Relaxed structures from a DFT study of an O vacancy near the interface of amorphous Al2O3 on monolayer MoS2

They can include metastable forms and reference structures, such as a clean host or a free molecule. Learned potentials proposed many of the starting structures, and made any amorphous part.

A periodic cell (Al60H8Mo16O93S32), relaxed in r2SCAN+rVV10:
209
Lattice="12.6898 0 0 0 10.9897 0 0 0 19.6064" pbc="T T T"
S 4.213 1.531 1.476
S 7.329 1.497 1.598
S 10.488 1.5 1.569
S 2.566 4.229 1.586
S 8.918 4.24 1.59
S 12.096 4.226 1.577
S 5.751 4.254 1.583
S 0.986 6.977 1.562
S 4.153 6.996 1.579
S 7.324 7.003 1.597
S 10.478 6.982 1.587
S 5.724 9.744 1.59
S 8.895 9.744 1.596
S 12.035 9.695 1.636
S 2.527 9.759 1.617
S 0.983 1.407 1.695
Mo 5.7 0.616 3.141
Mo 2.75 0.661 3.148
Mo 0.985 3.312 3.15
Mo 4.174 3.293 3.129
Mo 7.332 3.336 3.147
Mo 10.505 3.318 3.148
Mo 2.569 6.072 3.136
Mo 5.74 6.085 3.147
Mo 8.906 6.066 3.147
Mo 12.097 6.073 3.126
Mo 4.139 8.818 3.142
Mo 11.982 0.535 3.17
Mo 8.93 0.594 3.155
Mo 0.914 8.762 3.157
Mo 7.317 8.838 3.15
Mo 10.456 8.799 3.167
S 0.986 1.432 4.671
S 7.318 1.5 4.7
S 10.49 1.515 4.742
S 2.576 4.238 4.685
S 5.738 4.244 4.694
S 8.92 4.24 4.706
S 12.113 4.254 4.665
S 0.981 6.959 4.717
S 4.143 6.995 4.702
S 7.325 7.002 4.702
S 10.488 6.964 4.71
S 2.532 9.746 4.668
S 5.721 9.745 4.7
S 8.886 9.743 4.722
S 12.046 9.699 4.723
S 4.215 1.546 4.776
H 2.343 10.88 6.523
H 4.519 2.062 6.751
H 8.391 7.032 6.845
H 8.601 1.181 6.892
O 11.272 3.524 7.196
O 1.603 2.853 7.421
O 2.258 0.041 7.488
O 9.111 1.408 7.677
O 4.782 2.154 7.703
O 8.554 6.898 7.799
O 12.098 0.73 7.902
Al 10.792 2.043 7.859
O 3.997 4.907 7.925
O 1.217 5.47 7.925
O 11.676 6.372 7.925
O 0.687 8.965 7.923
O 10.527 9.004 7.949
Al 1.133 1.334 8.026
O 6.779 4.597 8.001
Al 12.262 4.652 8.007
Al 2.385 4.184 8.123
Al 0.718 7.17 8.297
Al 10.263 7.361 8.328
O 2.728 7.69 8.333
Al 11.917 9.922 8.303
Al 5.346 3.765 8.363
Al 2.455 9.458 8.418
O 4.514 9.975 8.374
Al 7.124 6.137 8.61
O 5.608 7.187 8.568
Al 5.149 0.641 8.668
Al 3.943 6.503 8.699
O 6.75 1.156 9.183
Al 5.427 8.783 9.318
Al 8.528 1.61 9.422
O 10.238 2.374 9.545
O 12.533 3.728 9.577
O 1.594 1.373 9.742
O 2.614 3.907 9.888
O 0.25 7.4 10.027
O 5.221 3.579 10.136
O 10.105 6.956 10.065
O 12.009 9.983 10.129
O 6.741 9.445 10.184
O 2.098 9.882 10.16
O 9.237 0.156 10.297
O 4.494 0.965 10.27
O 7.489 6.195 10.351
Al 1.304 2.966 10.461
O 3.656 6.212 10.457
O 7.816 2.65 10.71
Al 6.038 2.033 10.837
Al 11.382 2.997 10.766
O 4.542 8.622 10.844
Al 2.865 0.48 10.851
Al 0.656 8.953 10.875
Al 3.882 4.504 11.048
Al 10.865 10.966 11.021
Al 11.56 6.929 11.102
Al 8.025 10.168 11.075
Al 8.768 7.097 11.368
O 11.83 1.361 11.46
Al 3.378 7.571 11.601
O 8.963 8.822 11.708
Al 6.652 5.597 11.799
Al 5.46 9.912 11.815
O 0.287 3.306 11.906
O 10.286 3.906 11.876
O 6.823 0.191 11.988
O 2.312 1.756 12.086
Al 8.665 3.192 12.121
O 1.743 8.07 12.121
O 12.441 5.797 12.233
O 11.986 8.383 12.217
O 5.113 5.004 12.329
O 3.798 10.56 12.263
O 2.724 4.347 12.511
O 10.168 6.707 12.506
O 5.681 2.313 12.611
O 7.49 4.325 12.728
O 10.458 10.523 12.709
Al 0.477 1.673 12.817
O 7.578 6.776 12.752
Al 10.288 8.739 13.015
O 8.754 1.767 13.133
Al 0.863 4.488 13.132
Al 10.79 5.115 13.146
Al 0.525 7.22 13.196
O 3.949 7.156 13.243
O 6.066 9.001 13.203
O 1.156 0.052 13.579
Al 6.932 1.257 13.603
Al 2.995 2.725 13.593
Al 5.868 3.812 13.744
Al 2.943 10.829 13.731
Al 10.177 0.918 13.758
Al 3.395 5.572 13.919
O 1.565 5.925 14.018
O 11.809 1.595 14.094
O 1.282 2.927 14.149
Al 7.902 5.723 14.148
Al 4.797 8.362 14.214
O 12.03 4.478 14.321
O 9.438 4.79 14.29
O 4.109 3.893 14.498
O 9.276 8.551 14.522
O 3.508 1.277 14.58
O 12.15 7.273 14.659
O 6.748 2.617 14.796
O 6.338 5.266 14.803
Al 7.382 9.156 14.824
O 3.53 9.524 14.811
O 6.859 10.907 14.795
O 11.535 9.865 15.137
Al 0.161 10.976 15.057
O 9.583 0.501 15.302
Al 12.414 2.866 15.401
O 5.909 8.298 15.552
O 3.603 6.026 15.671
Al 12.505 5.721 15.757
O 8.199 6.547 15.782
Al 9.77 7.249 15.948
Al 9.688 4.391 16.033
Al 12.4 8.448 16.047
O 1.104 9.598 15.981
O 0.41 1.321 16.221
Al 9.95 9.918 16.166
Al 3.905 1.436 16.326
O 10.634 2.897 16.256
O 10.757 5.779 16.349
Al 4.067 4.444 16.444
Al 2.788 9.571 16.434
O 0.455 4.173 16.518
O 8.145 9.638 16.474
Al 6.802 2.75 16.581
Al 6.826 5.482 16.613
Al 6.924 0.037 16.669
O 3.101 2.941 16.737
O 0.814 6.992 16.708
O 5.561 1.308 16.791
Al 9.669 1.488 16.756
O 8.115 4.133 16.766
O 10.735 8.382 16.851
O 5.655 4.071 17.01
Al 2.547 6.675 16.977
O 2.869 0.208 17.154
O 7.966 1.473 17.182
Al 5.423 8.107 17.242
O 3.511 8.189 17.267
O 10.398 0.106 17.59
Al 1.777 3.767 17.594
Al 1.234 0.803 17.682
O 6.083 6.629 17.697
O 5.825 9.81 17.725
O 2.789 5.165 17.84
H 11.237 10.955 18.081
O 0.225 10.639 18.444
H 5.471 10.189 18.541
O 1.307 2.367 18.572
H 0.265 10.29 19.341
H 1.113 2.281 19.54

A periodic cell (Al60H8Mo16O93S32, charge +2), relaxed in r2SCAN+rVV10:
209
Lattice="12.6898 0 0 0 10.9897 0 0 0 19.6064" pbc="T T T"
S 3.839 1.838 1.571
S 7.017 1.842 1.594
S 10.176 1.855 1.624
S 2.24 4.573 1.594
S 5.437 4.578 1.577
S 8.612 4.578 1.61
S 11.771 4.59 1.636
S 0.66 7.34 1.57
S 3.851 7.32 1.563
S 7.019 7.329 1.589
S 10.172 7.347 1.598
S 2.258 10.079 1.577
S 5.436 10.082 1.576
S 8.596 10.088 1.599
S 11.721 10.085 1.623
S 0.625 1.847 1.679
Mo 2.259 0.923 3.14
Mo 5.421 0.923 3.138
Mo 3.846 3.666 3.136
Mo 2.259 6.422 3.127
Mo 5.426 6.407 3.136
Mo 0.653 9.166 3.131
Mo 3.853 9.151 3.122
Mo 7.012 9.167 3.147
Mo 8.588 0.923 3.164
Mo 11.746 0.913 3.186
Mo 0.681 3.685 3.196
Mo 7.012 3.671 3.157
Mo 10.181 3.681 3.198
Mo 8.598 6.413 3.155
Mo 11.773 6.451 3.15
Mo 10.164 9.168 3.176
S 2.26 10.056 4.645
S 0.669 1.823 4.723
S 3.839 1.833 4.688
S 6.993 1.838 4.716
S 10.17 1.837 4.728
S 2.29 4.606 4.705
S 5.42 4.582 4.702
S 8.581 4.592 4.734
S 11.8 4.656 4.731
S 0.686 7.35 4.693
S 3.844 7.329 4.689
S 7.002 7.332 4.702
S 10.173 7.34 4.714
S 5.417 10.079 4.694
S 8.577 10.082 4.728
S 11.768 10.064 4.728
H 1.944 10.774 6.605
H 8.253 7.141 6.856
H 8.796 1.679 6.969
Al 12.058 4.964 7.219
H 3.071 2.312 7.377
O 2.1 2.661 7.409
O 11.243 3.517 7.393
O 2.16 10.978 7.528
O 11.591 6.581 7.623
O 12.214 0.661 7.828
O 9.288 1.541 7.783
O 4.595 2.08 7.778
O 1.021 5.349 7.794
O 8.486 6.911 7.77
O 0.698 8.9 7.847
O 10.489 9.113 7.76
O 6.63 4.56 8.003
O 3.877 4.864 7.996
Al 11.031 1.992 8.127
Al 11.947 9.88 8.217
Al 1.163 1.358 8.301
Al 2.252 4.19 8.302
Al 0.722 7.146 8.268
Al 10.186 7.506 8.254
O 2.669 7.571 8.319
Al 5.23 3.621 8.372
Al 2.477 9.401 8.43
O 4.47 9.909 8.376
O 5.604 7.17 8.545
Al 5.089 0.633 8.645
Al 7.085 6.074 8.62
Al 3.963 6.464 8.735
O 6.757 1.061 9.07
Al 5.474 8.765 9.323
Al 8.494 1.333 9.398
O 0.261 2.714 9.384
O 2.204 1.178 9.716
O 10.548 1.815 9.841
O 2.569 3.923 10.011
O 10.115 7.065 9.957
O 0.205 7.291 9.969
O 12 9.9 10.028
O 5.202 3.428 10.18
O 2.108 9.706 10.192
O 9.217 10.868 10.153
O 7.527 6.147 10.339
O 6.812 9.312 10.255
O 4.766 0.605 10.445
O 3.72 6.172 10.492
O 7.931 2.496 10.636
Al 1.67 2.588 10.629
Al 10.923 0.091 10.818
Al 6.126 1.917 10.842
Al 11.769 2.674 10.828
O 4.559 8.598 10.817
Al 0.611 8.853 10.844
Al 3.069 0.193 10.929
Al 3.964 4.465 11.082
Al 11.519 6.813 11.072
Al 8.13 9.996 11.162
Al 8.838 7.042 11.366
O 12.3 1.063 11.503
Al 3.401 7.561 11.598
O 10.52 3.564 11.843
Al 6.738 5.555 11.809
Al 5.551 9.898 11.76
O 0.485 3.216 11.858
O 9.101 8.72 11.863
O 6.976 0.116 12.017
Al 8.791 3.087 12.026
O 2.484 1.637 12.103
O 1.73 7.967 12.092
O 12.547 5.681 12.183
O 10.189 6.27 12.245
O 11.957 8.27 12.201
O 5.21 4.95 12.357
O 3.845 10.352 12.373
O 10.459 10.67 12.545
O 5.79 2.236 12.617
O 2.851 4.248 12.559
O 7.628 4.249 12.642
O 7.655 6.722 12.77
Al 0.665 1.529 12.896
Al 0.997 4.387 13.105
Al 10.91 4.874 13.055
Al 0.563 7.082 13.141
Al 10.489 8.981 13.109
O 8.806 1.764 13.163
O 3.985 7.11 13.229
O 6.136 8.961 13.179
Al 7.035 1.184 13.607
Al 3.157 2.638 13.629
Al 10.251 0.953 13.72
Al 6.001 3.73 13.736
O 1.305 10.956 13.694
Al 3.055 10.728 13.836
Al 3.504 5.503 13.907
O 1.642 5.824 14.032
O 11.921 1.502 14.097
O 1.42 2.802 14.145
Al 8.057 5.614 14.097
Al 4.865 8.304 14.177
O 12.157 4.331 14.276
O 9.574 4.643 14.256
O 4.249 3.816 14.519
O 9.399 8.514 14.52
O 3.674 1.186 14.609
O 12.203 7.12 14.615
O 6.835 2.528 14.816
O 6.501 5.161 14.788
Al 7.434 9.073 14.769
O 11.637 9.676 14.834
O 6.941 10.833 14.801
O 3.574 9.398 14.886
Al 0.187 10.891 15.06
O 9.716 0.38 15.242
Al 12.517 2.773 15.389
O 5.989 8.185 15.506
Al 12.648 5.598 15.679
O 3.735 5.944 15.662
O 8.374 6.436 15.735
Al 9.953 7.121 15.858
Al 9.811 4.292 16.008
Al 12.508 8.305 15.956
O 1.089 9.567 16.145
Al 9.995 9.768 16.059
O 0.461 1.224 16.236
O 10.748 2.787 16.233
O 10.911 5.658 16.328
Al 4.047 1.34 16.353
Al 4.227 4.35 16.403
O 8.219 9.538 16.449
O 0.581 4.074 16.486
Al 2.828 9.462 16.483
Al 6.937 2.67 16.591
Al 6.982 5.404 16.586
O 0.942 6.905 16.633
Al 9.796 1.365 16.704
O 3.249 2.854 16.734
Al 7.035 10.935 16.657
O 8.252 4.043 16.777
O 10.88 8.307 16.765
O 5.689 1.223 16.861
Al 2.665 6.574 16.949
O 5.797 4 17.025
O 2.973 0.115 17.172
O 8.107 1.37 17.165
Al 5.531 8.011 17.199
O 3.595 8.095 17.306
Al 1.914 3.688 17.537
O 10.563 10.952 17.476
Al 1.337 0.718 17.66
O 6.244 6.561 17.677
O 5.923 9.714 17.705
O 2.894 5.087 17.846
H 11.317 10.819 18.08
H 5.39 10.17 18.365
O 1.472 2.295 18.542
O 0.358 10.761 18.711
H 0.545 9.864 18.989
H 1.006 2.292 19.404

A periodic cell (Al60H8Mo16O93S32, charge +1, net moment 1 μB), relaxed in r2SCAN+rVV10:
209
Lattice="12.6898 0 0 0 10.9897 0 0 0 19.6064" pbc="T T T"
S 3.665 1.846 1.542
S 6.835 1.845 1.54
S 5.248 4.592 1.537
S 8.418 4.595 1.539
S 11.593 4.596 1.538
S 0.488 7.347 1.535
S 3.671 7.328 1.538
S 9.99 7.352 1.548
S 5.259 10.082 1.548
S 0.45 1.847 1.633
S 9.999 1.845 1.552
S 2.061 4.588 1.552
S 6.833 7.342 1.552
S 2.082 10.081 1.569
S 8.415 10.083 1.56
S 11.553 10.078 1.582
Mo 2.083 0.938 3.108
Mo 5.249 0.929 3.094
Mo 8.411 0.933 3.103
Mo 11.56 0.914 3.13
Mo 0.477 3.699 3.13
Mo 3.661 3.678 3.095
Mo 6.833 3.678 3.095
Mo 10.004 3.688 3.098
Mo 2.073 6.426 3.093
Mo 5.251 6.415 3.101
Mo 8.413 6.419 3.1
Mo 11.589 6.433 3.083
Mo 0.464 9.159 3.109
Mo 3.683 9.152 3.096
Mo 6.834 9.167 3.116
Mo 9.989 9.167 3.129
S 3.67 1.848 4.645
S 11.579 4.634 4.638
S 2.08 10.07 4.618
S 0.48 1.841 4.668
S 6.827 1.85 4.654
S 9.993 1.864 4.652
S 2.085 4.604 4.656
S 5.25 4.584 4.651
S 8.416 4.589 4.655
S 0.486 7.328 4.654
S 3.664 7.328 4.655
S 6.832 7.33 4.665
S 10.003 7.326 4.66
S 5.247 10.091 4.658
S 8.408 10.096 4.678
S 11.582 10.074 4.684
H 2.392 10.711 6.552
H 8.636 6.769 6.819
H 8.941 0.719 6.986
O 11.567 3.345 7.139
H 4.045 2.056 7.178
O 2.003 2.662 7.405
O 2.44 10.901 7.518
O 9.338 1.242 7.688
O 4.871 2.015 7.7
O 8.734 6.704 7.782
O 12.299 0.625 7.923
Al 10.996 1.932 7.895
O 1.335 5.344 7.914
O 11.798 6.266 7.936
O 0.858 8.859 7.936
O 6.905 4.453 8.015
Al 12.379 4.56 8.03
O 4.136 4.78 7.972
O 10.701 8.909 7.955
Al 1.331 1.227 8.062
Al 2.518 4.09 8.176
Al 0.87 7.062 8.315
Al 10.395 7.274 8.347
Al 12.093 9.816 8.334
Al 5.482 3.615 8.409
O 2.864 7.547 8.358
O 4.676 9.823 8.411
O 5.755 7.04 8.545
Al 2.655 9.328 8.452
Al 7.273 6.003 8.608
Al 5.277 0.512 8.668
Al 4.112 6.389 8.719
O 6.882 1.08 9.125
Al 5.737 8.664 9.276
Al 8.688 1.506 9.412
O 10.372 2.349 9.527
O 0.015 3.589 9.57
O 7.331 9.098 9.623
O 1.753 1.268 9.774
O 2.734 3.847 9.939
O 0.394 7.29 10.037
O 10.25 6.867 10.079
O 5.355 3.438 10.188
O 2.288 9.752 10.187
O 12.185 9.888 10.154
O 9.419 0.074 10.297
O 4.629 0.826 10.288
O 7.645 6.039 10.352
Al 1.473 2.849 10.533
O 3.872 6.152 10.494
O 7.963 2.508 10.719
Al 11.525 2.91 10.778
Al 8.164 9.962 10.839
Al 3.001 0.376 10.875
Al 6.205 1.846 10.854
O 4.921 8.572 10.885
Al 0.82 8.837 10.89
Al 4.035 4.415 11.075
Al 11.7 6.84 11.12
Al 11.017 10.849 11.055
Al 8.891 7.006 11.354
O 11.958 1.272 11.473
Al 3.615 7.551 11.598
O 9.092 8.731 11.711
O 6.908 10.948 11.722
Al 6.8 5.468 11.799
O 0.41 3.223 11.932
O 10.421 3.805 11.898
Al 5.521 9.872 12.004
O 2.436 1.683 12.094
Al 8.803 3.076 12.121
O 1.932 7.972 12.119
O 12.148 8.285 12.228
O 12.579 5.71 12.253
O 3.858 10.44 12.321
O 5.263 4.877 12.367
O 2.867 4.254 12.536
O 10.299 6.626 12.52
O 5.917 2.134 12.656
O 7.638 4.211 12.749
O 7.697 6.678 12.745
O 10.632 10.411 12.744
Al 0.59 1.59 12.847
Al 10.402 8.63 13.016
O 8.883 1.643 13.146
Al 0.995 4.411 13.153
Al 10.919 5.03 13.163
Al 0.688 7.139 13.202
O 4.13 7.078 13.246
O 6.188 8.946 13.327
Al 3.113 2.64 13.627
O 1.272 10.967 13.622
Al 7.138 1.224 13.711
Al 10.317 0.801 13.785
Al 6.025 3.722 13.771
Al 3.037 10.719 13.806
Al 3.551 5.489 13.909
O 1.72 5.844 14.031
O 11.931 1.518 14.124
O 1.407 2.845 14.172
Al 8.038 5.655 14.162
O 12.166 4.407 14.343
O 9.572 4.717 14.316
Al 4.93 8.231 14.315
O 4.26 3.796 14.515
O 9.409 8.467 14.542
O 3.639 1.182 14.603
O 12.315 7.212 14.674
O 6.481 5.19 14.828
O 7.025 10.843 14.823
O 6.917 2.57 14.863
Al 7.521 9.079 14.866
O 3.652 9.413 14.866
Al 0.284 10.918 15.104
O 11.67 9.805 15.193
O 9.72 0.436 15.345
Al 12.54 2.804 15.427
O 6.059 8.224 15.637
O 3.773 5.969 15.664
Al 12.65 5.66 15.771
O 8.335 6.476 15.804
Al 9.905 7.184 15.968
O 1.239 9.548 16.048
Al 9.828 4.331 16.061
Al 12.541 8.379 16.07
Al 10.096 9.853 16.218
O 0.546 1.266 16.255
Al 4.059 1.359 16.345
O 10.776 2.836 16.291
Al 4.225 4.373 16.445
O 10.902 5.719 16.362
O 0.597 4.112 16.537
Al 2.926 9.49 16.494
O 8.289 9.568 16.512
Al 6.955 2.69 16.646
Al 6.975 5.418 16.646
O 3.253 2.865 16.74
O 0.971 6.925 16.726
Al 7.078 10.955 16.721
O 5.711 1.232 16.824
Al 9.815 1.427 16.795
O 8.264 4.072 16.819
O 10.874 8.307 16.883
O 5.8 4.005 17.048
Al 2.705 6.602 16.977
O 3.028 0.137 17.191
O 8.113 1.405 17.236
Al 5.582 8.036 17.324
O 3.662 8.112 17.321
O 10.54 0.046 17.637
Al 1.934 3.703 17.584
Al 1.396 0.747 17.697
O 2.957 5.092 17.831
O 6.241 6.55 17.757
O 5.988 9.743 17.8
H 11.364 10.893 18.151
O 0.361 10.646 18.523
O 1.514 2.308 18.59
H 5.581 10.148 18.579
H 0.573 10.19 19.341
H 1.02 2.303 19.447

A periodic cell (Al60H8Mo16O93S32), relaxed in r2SCAN+rVV10:
209
Lattice="12.6898 0 0 0 10.9897 0 0 0 19.6064" pbc="T T T"
S 4.031 1.679 1.471
S 0.794 7.113 1.546
S 7.141 1.646 1.587
S 10.294 1.641 1.562
S 2.371 4.367 1.583
S 5.56 4.399 1.579
S 8.728 4.386 1.585
S 11.907 4.365 1.571
S 3.965 7.136 1.571
S 7.135 7.148 1.593
S 10.285 7.124 1.582
S 11.829 9.838 1.62
S 2.331 9.91 1.611
S 5.537 9.89 1.583
S 8.701 9.885 1.593
S 0.785 1.559 1.694
Mo 8.733 0.738 3.147
Mo 2.562 0.817 3.14
Mo 5.521 0.764 3.132
Mo 3.986 3.438 3.127
Mo 7.143 3.479 3.141
Mo 10.315 3.46 3.141
Mo 2.377 6.215 3.126
Mo 5.553 6.23 3.142
Mo 8.714 6.21 3.144
Mo 11.907 6.215 3.116
Mo 0.711 8.896 3.142
Mo 3.947 8.96 3.129
Mo 7.123 8.979 3.149
Mo 11.791 0.671 3.159
Mo 0.79 3.455 3.152
Mo 10.264 8.941 3.164
S 2.332 9.895 4.637
S 0.793 1.569 4.667
S 7.13 1.647 4.697
S 10.301 1.653 4.725
S 2.387 4.383 4.682
S 5.551 4.389 4.691
S 8.731 4.382 4.7
S 11.913 4.404 4.66
S 0.791 7.098 4.71
S 3.951 7.14 4.692
S 7.134 7.144 4.704
S 10.301 7.104 4.705
S 11.856 9.841 4.716
S 5.524 9.893 4.69
S 8.693 9.888 4.718
S 4.033 1.689 4.77
H 2.336 10.788 6.522
H 4.502 2.037 6.765
H 8.695 1.036 6.917
H 8.443 7.028 6.856
O 11.356 3.452 7.19
O 1.688 2.794 7.421
O 2.306 10.975 7.49
O 9.178 1.336 7.693
O 4.843 2.102 7.694
O 8.6 6.862 7.804
O 12.156 0.679 7.914
Al 10.853 1.988 7.872
O 4.048 4.863 7.927
O 1.263 5.421 7.923
O 11.719 6.322 7.924
O 0.735 8.917 7.927
Al 1.193 1.285 8.033
O 6.829 4.551 7.999
Al 12.31 4.605 8.009
O 10.575 8.96 7.964
Al 2.436 4.141 8.126
Al 0.766 7.122 8.297
Al 10.312 7.315 8.335
O 2.777 7.642 8.339
Al 11.969 9.874 8.314
Al 5.398 3.716 8.36
Al 2.505 9.41 8.429
O 4.567 9.926 8.383
Al 7.173 6.09 8.612
O 5.659 7.141 8.57
Al 5.202 0.595 8.666
Al 3.995 6.457 8.704
O 6.804 1.109 9.184
Al 5.484 8.737 9.324
Al 8.583 1.557 9.431
O 10.287 2.337 9.549
O 12.586 3.681 9.58
O 1.65 1.326 9.751
O 2.666 3.865 9.891
O 0.302 7.348 10.029
O 5.275 3.532 10.134
O 10.16 6.901 10.07
O 12.065 9.931 10.138
O 6.803 9.393 10.187
O 2.152 9.832 10.17
O 9.295 0.109 10.31
O 4.548 0.921 10.27
O 7.543 6.145 10.353
Al 1.358 2.921 10.463
O 3.713 6.164 10.461
O 7.87 2.598 10.718
Al 6.09 1.987 10.837
Al 11.436 2.948 10.772
Al 2.924 0.431 10.857
O 4.602 8.572 10.85
Al 0.711 8.9 10.882
Al 10.922 10.912 11.033
Al 3.939 4.456 11.05
Al 11.616 6.875 11.107
Al 8.084 10.115 11.082
Al 8.825 7.044 11.372
O 11.882 1.311 11.464
Al 3.438 7.521 11.607
O 9.024 8.769 11.713
Al 6.711 5.544 11.802
Al 5.521 9.857 11.824
O 0.346 3.253 11.91
O 10.342 3.854 11.883
O 6.883 0.135 11.997
O 2.372 1.701 12.095
Al 8.722 3.138 12.128
O 1.8 8.015 12.124
O 12.499 5.743 12.238
O 12.045 8.329 12.223
O 5.171 4.952 12.331
O 3.86 10.509 12.266
O 2.783 4.294 12.514
O 10.226 6.653 12.511
O 5.74 2.26 12.614
O 7.549 4.273 12.733
O 10.518 10.469 12.72
Al 0.537 1.62 12.822
O 7.637 6.723 12.756
Al 10.347 8.684 13.023
O 8.814 1.713 13.14
Al 0.923 4.434 13.138
Al 10.849 5.063 13.153
O 4.009 7.104 13.247
Al 0.584 7.165 13.201
O 6.128 8.945 13.212
Al 6.991 1.202 13.608
Al 3.056 2.671 13.597
O 1.216 10.988 13.584
Al 5.928 3.759 13.748
Al 3.005 10.777 13.734
Al 10.237 0.866 13.767
Al 3.456 5.519 13.921
O 1.627 5.872 14.022
O 11.87 1.542 14.1
O 1.342 2.874 14.154
Al 7.962 5.671 14.152
Al 4.858 8.306 14.222
O 12.091 4.424 14.327
O 9.498 4.736 14.296
O 4.17 3.84 14.5
O 9.337 8.496 14.529
O 3.572 1.224 14.582
O 12.211 7.217 14.665
O 6.807 2.563 14.8
O 6.398 5.213 14.808
Al 7.444 9.103 14.832
O 3.59 9.47 14.812
O 6.923 10.854 14.803
O 11.597 9.809 15.142
Al 0.223 10.92 15.064
O 9.649 0.448 15.314
Al 12.477 2.811 15.408
O 5.97 8.247 15.561
O 3.668 5.976 15.672
Al 12.567 5.666 15.764
O 8.258 6.494 15.787
Al 9.751 4.336 16.038
Al 9.83 7.195 15.956
O 1.166 9.543 15.989
Al 12.463 8.392 16.053
O 0.472 1.265 16.227
Al 10.015 9.863 16.174
Al 3.973 1.383 16.328
O 10.698 2.843 16.264
Al 4.131 4.392 16.447
O 10.818 5.725 16.355
Al 2.852 9.517 16.436
O 0.518 4.119 16.525
O 8.209 9.583 16.481
Al 6.866 2.695 16.586
Al 6.887 5.428 16.618
O 3.165 2.887 16.737
O 0.877 6.937 16.712
Al 6.989 10.972 16.679
O 5.626 1.253 16.798
Al 9.735 1.433 16.768
O 8.177 4.079 16.77
O 10.798 8.327 16.858
O 5.718 4.015 17.013
Al 2.611 6.622 16.979
O 2.939 0.154 17.152
O 8.031 1.42 17.19
O 3.575 8.137 17.27
Al 5.486 8.054 17.251
O 10.467 0.051 17.599
Al 1.844 3.714 17.598
Al 1.31 0.753 17.684
O 6.142 6.573 17.702
O 5.894 9.754 17.741
O 2.857 5.112 17.839
H 11.292 10.894 18.108
O 0.307 10.594 18.465
O 1.393 2.312 18.576
H 5.543 10.127 18.563
H 0.422 10.227 19.347
H 1.084 2.244 19.521
